First-principles data

amorphous Ga-Zn oxide (Ga:Zn = 1:5), O atom (bonded to 4 Zn; 2.71 Å from the defect) at an O vacancy with one H 2.1 Å away (charge -1; as H on metal; the missing O was bonded to 1 Ga and 2 Zn; the metals nearest to the vacant site are Ga at 1.4 Å, Zn at 1.7 Å, Zn at 1.7 Å, Zn at 2.9 Å and Ga at 3.2 Å) by r2SCAN (remark: not checked against measurements; a learned potential made the glass; metals trap two of the electrons, and in HSE06 such forms are almost never as stable as charge +1; without the cell's charged background, about 0.2 eV higher per unit of positive charge; with the core hole its sign may differ) -> initial-state O 1s core-level shift (CLS) from the mean O binding energy in the defect-free film 0.40 eV, initial-state chemical shift of the O 1s XPS binding energy from the same atom's defect-free value -0.28 eV
amorphous InGaZnO_x (In/Ga/Zn molar ratio 1/3/6), O atom (bonded to 1 In, 1 Ga and 2 Zn; to 1 In, 1 Ga and 1 Zn without the defect; 3.36 Å from the defect) at interstitial H (charge -1; as H on metal; nearest metals Zn at 1.7 Å, Ga at 1.9 Å, Ga at 2.8 Å, In at 2.8 Å and Zn at 2.9 Å) by r2SCAN (remark: not checked against measurements; a learned potential made the glass; usually not the lowest form at this charge; without the cell's charged background, about 0.2 eV higher per unit of positive charge; with the core hole its sign may differ) -> initial-state O 1s core-level shift (CLS) from the mean O binding energy in the defect-free film -0.22 eV, initial-state chemical shift of the O 1s XPS binding energy from the same atom's defect-free value 0.14 eV